Simulation summary

At the PBEsol level, Cr3N2 in R-3m (-0.8% uniaxial strain along [1-100]) shows a min. optical phonon freq. at Γ (imag. as negative) of 178.0 1/cm.
According to r2SCAN, ordered Sn<sub>0.375</sub>Ge<sub>0.625</sub> in #25 has a min. optical phonon freq. at Γ (imag. as negative) of 47.63 1/cm.